Computed values

compound, space group, system, theory, complexity factor with 10¹⁹ electrons per cm³ at 600 K, ratio of the best axis's peak power factor with electrons at 600 K to the worst axis's at that doping, complexity factor with 10¹⁹ holes per cm³ at 600 K, ratio of the best axis's peak power factor with holes at 600 K to the worst axis's at that doping
K2Pd3Se4, Fddd, "temperature: 600, doping: 19", r2SCAN meta-GGA, 3.3, 2.1, 0.9, 6.7
KSnSb, P63mc, "temperature: 600, doping: 19", r2SCAN meta-GGA, 7.3, 2.6, 1.3, 4.5